Simulation summary

formula & system & method & remark & transition-state level, with the zero of energy at the separated reactants [eV] & activation energy from the adsorbed state [eV] \\
\hline
amorphous SiO2 with 4.1 OH per nm² & reaction [C5H13O2Si]* + Mo(cht)(CO)3 → [C5H13O2Si]Mo(cht)(CO)2* + CO (Mo(cht)(CO)3 = tricarbonyl(cycloheptatriene)molybdenum) at a full inhibitor layer of trimethoxy(propyl)silane (bound by Si(nPr)(OMe)3 + H* → SiC5H13O2* + CH4O; 2.8 per nm²), less one molecule per cell,, 1.45 nm² cell & optB88-vdW//r2SCAN+rVV10 & not checked against measurements; from a constrained structure, not a true saddle; one patch of a glass that a learned potential made; the constraint may raise the top; the slab has a lower form & 0.96 & 2.20 \\